Simulation summary

A vanadium-on-Al substitution in AlN (aluminium nitride) (charge -1, spin 3/2, about C1 symmetry, nucleus: Al with 4 N at 1.84 to 1.91 Å, 3.14 Å from the atom with the most spin) was studied in DFT-HSE06 (remark: the isotropic part lacks core polarization), where its ²⁷Al principal hyperfine constant A_ii (smallest in magnitude) equals 4.64 MHz, its intermediate-magnitude principal component of A(²⁷Al) equals 5.15 MHz and its aluminum-27 A-tensor principal value with the largest magnitude equals 6.35 MHz.